Simulation summary

formula & case & method & remark & mean static electronic polarisability [Å³] \\
\hline
gaseous ZrCl(OH)3 & name: chlorotrihydroxozirconium & ωB97M-V without VV10//ωB97X-D3(BJ) & not checked against measurements & 9.87 \\
gaseous Hf(NCO)4 & name: tetrakis(isocyanato)hafnium & ωB97M-V without VV10//ωB97X-D3(BJ) & not checked against measurements & 19.9 \\
gaseous Ge(NMe2)4 & name: tetrakis(dimethylamino)germane & ωB97M-V without VV10//ωB97X-D3(BJ) & not checked against measurements & 24.1 \\
gaseous PtMe3(OH) & name: hydroxotrimethylplatinum & ωB97M-V without VV10//ωB97X-D3(BJ) & not checked against measurements & 12.7 \\
gaseous CrS3 & name: chromium trisulfide & ωB97M-V without VV10//ωB97X-D3(BJ) & not checked against measurements; spin-contaminated & 17.0 \\
gaseous SiCpCl2 & name: dichloro(cyclopentadienyl)silicon & ωB97M-V without VV10//ωB97X-D3(BJ) & not checked against measurements & 16.7 \\
gaseous ScCl2I & name: dichloroiodoscandium & ωB97M-V without VV10//ωB97X-D3(BJ) & not checked against measurements & 14.5 \\
gaseous TaCl4(OSiH3) & name: tetrachloro(siloxo)tantalum & ωB97M-V without VV10//ωB97X-D3(BJ) & not checked against measurements & 19.4 \\
gaseous CoCp(N2) & name: (cyclopentadienyl)(dinitrogen)cobalt & ωB97M-V without VV10//ωB97X-D3(BJ) & not checked against measurements & 14.7 \\
gaseous BaMe2 & name: dimethylbarium & ωB97M-V without VV10//ωB97X-D3(BJ) & not checked against measurements & 12.1 \\
gaseous YOF & name: fluorooxoyttrium & ωB97M-V without VV10//ωB97X-D3(BJ) & not checked against measurements & 5.25 \\
gaseous SnCl(NMe2)2 & name: chlorobis(dimethylamido)tin & ωB97M-V without VV10//ωB97X-D3(BJ) & not checked against measurements & 22.1 \\
gaseous RuH2(CO)4 & name: tetracarbonyldihydridoruthenium & ωB97M-V without VV10//ωB97X-D3(BJ) & not checked against measurements & 14.3 \\
gaseous WF5(NCO) & name: pentafluoro(isocyanato)tungsten & ωB97M-V without VV10//ωB97X-D3(BJ) & not checked against measurements & 10.9 \\
gaseous InMe2Br & name: bromodimethylindium & ωB97M-V without VV10//ωB97X-D3(BJ) & not checked against measurements & 12.8 \\
gaseous Y(EtCp)2 & name: bis(ethylcyclopentadienyl)yttrium & ωB97M-V without VV10//ωB97X-D3(BJ) & not checked against measurements & 39.2 \\
gaseous RhCl2Br & name: bromodichlororhodium & ωB97M-V without VV10//ωB97X-D3(BJ) & not checked against measurements; a ground state's spin is unsure & 13.6 \\
gaseous Rh(O)H2 & name: dihydridooxorhodium & ωB97M-V without VV10//ωB97X-D3(BJ) & not checked against measurements & 6.31 \\
gaseous VO2Br & name: bromodioxovanadium & ωB97M-V without VV10//ωB97X-D3(BJ) & not checked against measurements & 8.70 \\
gaseous Al(iPr)Cl & name: chloro(isopropyl)aluminium & ωB97M-V without VV10//ωB97X-D3(BJ) & not checked against measurements & 13.5 \\
gaseous TiCp(OH) & name: (cyclopentadienyl)(hydroxo)titanium & ωB97M-V without VV10//ωB97X-D3(BJ) & not checked against measurements & 13.7 \\
gaseous YMe2 & name: dimethylyttrium & ωB97M-V without VV10//ωB97X-D3(BJ) & not checked against measurements & 20.3 \\
gaseous AlMeCl2 & name: dichloro(methyl)aluminium & ωB97M-V without VV10//ωB97X-D3(BJ) & not checked against measurements & 9.62 \\
gaseous SiEt & name: ethylsilicon & ωB97M-V without VV10//ωB97X-D3(BJ) & not checked against measurements & 9.70 \\
gaseous InMe(NMe2) & name: (dimethylamido)(methyl)indium & ωB97M-V without VV10//ωB97X-D3(BJ) & not checked against measurements & 14.6 \\
gaseous GaO(OH) & name: hydroxooxogallium & ωB97M-V without VV10//ωB97X-D3(BJ) & not checked against measurements & 5.24 \\
gaseous SOCl & name: chlorooxosulfur & ωB97M-V without VV10//ωB97X-D3(BJ) & not checked against measurements & 5.97 \\
gaseous BMe2(AsH3) & name: (arsine)dimethylboron & ωB97M-V without VV10//ωB97X-D3(BJ) & not checked against measurements & 13.0 \\
gaseous WO2(NMe2)2 & name: bis(dimethylamido)dioxotungsten & ωB97M-V without VV10//ωB97X-D3(BJ) & not checked against measurements & 17.3 \\
gaseous OsOF & name: fluorooxoosmium & ωB97M-V without VV10//ωB97X-D3(BJ) & not checked against measurements & 5.87 \\
gaseous IrI(CO)3 & name: tricarbonyliodoiridium & ωB97M-V without VV10//ωB97X-D3(BJ) & not checked against measurements & 17.8 \\
gaseous WF4 & name: tungsten tetrafluoride & ωB97M-V without VV10//ωB97X-D3(BJ) & not checked against measurements & 6.34 \\